Calculations on an In atom (bonded to 5 O and 1 H; to 6 O without the defect; 2.11 Å from the defect) at an O vacancy holding one H (charge +1; as H on metal; the missing O was bonded to 2 In and 1 Zn; nearest metals In at 1.7 Å, In at 2.4 Å, Ga at 3.1 Å, Zn at 3.3 Å and In at 3.6 Å) in amorphous InGaZnO4 of low density (4.75 g/cm³) with r2SCAN meta-GGA (remark: not checked against measurements; a learned potential made the glass; without the cell's charged background, about 0.2 eV higher per unit of positive charge; with the core hole its sign may differ) yield an initial-state In 1s binding-energy shift (relative to its element's mean in the defect-free film) of 0.33 eV and an initial-state In 1s binding-energy shift (relative to the same atom without the defect) of 0.12 eV.